DFT results

Formula & Theory & Remark & Work of separation [J/m²] \\
\hline
C2/m NbAs2(10-1) on Fm-3m SrS(100) & r2SCAN+rVV10 & this method failed a lab check: work of separation & 0.455 \\